DFT results

crystal & symmetry & system & method & remark & result & experimental value \\
\hline
Ce2Ir3PdSi4 & P-4m2, tetragonal & - & hybrid DFT (HSE06) & doubtful & volume 17.4 Å³/atom & - \\
AgAu3Al4O8 & R-3m & - & AM05 & - & hole mass (harmonic mean over directions) 0.389 m_e & - \\
C10H10Cl2CdN6O2 & P-1, triclinic & - & rVV10 & - & shear modulus (Hill average) 8.70 GPa; Young's modulus (Hill average) 23.06 GPa; Poisson's ratio (Hill average) 0.324 & - \\
MgInGaSiO6 & R3, rhombohedral & - & MACE-MPA-0 (machine-learned potential) & - & volume 10.2 Å³/atom & - \\
Ca3Ti2O7 & I4/mmm, tetragonal & - & DFT-PBEsol & - & volume 11.9 Å³/atom & - \\
RuMo3 & P2_1/m, monoclinic & - & WC & - & density of states within about 0.2 eV of the Fermi level 0.950 states/eV per atom & - \\
perovskite MgGeO3 & - & - & r2SCAN+D3(BJ) & - & density 5.299 g/cm³; mean distance to the nearest neighbour 1.915 Å; lattice constant a 5.118 Å; lattice constant b 7.207 Å; lattice constant c 4.926 Å; shortest distance from Mg to another atom 2.023 Å & MgGeO3 (ilmenite, R-3): density 4.97 g/cm³ \\
scheelite-type BaWO4 & - & [001] axis strained by -3.6%, remaining dimensions unchanged & GW (G0W0@r2SCAN) & - & theoretical band gap 7.15 eV & - \\
La2Ir3CuGa4 & P-4m2, tetragonal & under biaxial strain of +2% in the (110) plane & HSEsol & - & volume 18.5 Å³/atom & - \\
Ir7RhNi2 & P3m1 & -1.5% uniaxial strain along [0001] & hybrid DFT (HSE06) & - & theoretical band gap 0.00 eV & - \\
InSiO3 & P-31m, trigonal & -1% axial strain in the [1-100] direction & DFT (r2SCAN) & - & hole mass (harmonic mean over directions) 1.016 m_e; energy relative to the unstrained cell 0.932 meV/atom; uniaxial stress, positive in tension -2.021 GPa & - \\
D022-MgAl3 & I4/mmm, tetragonal & - & DFT (r2SCAN) & - & density 2.533 g/cm³; mean distance to the nearest neighbour 2.890 Å; lattice constant a 4.087 Å; lattice constant c 8.263 Å; mean distance from the Mg site to its 12 nearest neighbours 2.900 Å & - \\
high-temperature BaSiO3 & - & - & rigid-ion Morse (force field) & - & volume 16.5 Å³/atom & - \\
Ba2LaSbO6 & R-3, rhombohedral & under biaxial strain of -0.5% in the (0001) plane & rSCAN & - & theoretical band gap 4.92 eV & - \\
HfSn2SiO8 & Pmm2, orthorhombic & - & DFT (r2SCAN) & - & volume 11.1 Å³/atom & - \\
Na2CaGe & Fm-3m, cubic & - & OFR2 & doubtful: the gap is so narrow that the bands may be inverted & mean electron effective mass 0.29 m_e & - \\